{"formula": "intermediate, Ga-P cleavage in Ga(OH)₂(H₂O)-PH₂ by H2O (aq), cluster model of GaP", "case": "6 further explicit waters, in pure water, hydrolysis; at this point: with the bond whole and no new group other than water on the metal", "xc": "ωB97M-V/SMD//B3LYP-D4", "Ga-P Wiberg bond order (bond to the leaving group)": 0.40, "IAO partial charge of the leaving phosphorus atom [e]": 0.21}